[r²SCAN] AlCu₃Mn₂ in P4mm: D(E) averaged from about 0.2 eV below to about 0.2 eV above E_F = 0.396 states/eV per atom, spin polarization near E_F = -28.11 %, highest spin moment of any atom = 3.901 Bohr magnetons; vs lab value: AlCu3Mn2 (cubic, Fd-3m): ordered moment 4.5 μB (for Mn, 4.2 K)
[r²SCAN] InSc₂YN in P4/mmm: D(E) averaged from about 0.2 eV below to about 0.2 eV above E_F = 0.474 states/eV per atom
[vdW-DF-cx] RhIrBa₂Sb₂F₂ in P4̄m2: D(E) averaged from about 0.2 eV below to about 0.2 eV above E_F = 0.537 states/eV per atom
[LDA] Zr6AgAu in Pm-3, on the lattice of Ti6AgAu: D(E) averaged from about 0.2 eV below to about 0.2 eV above E_F = 1.040 states/eV per atom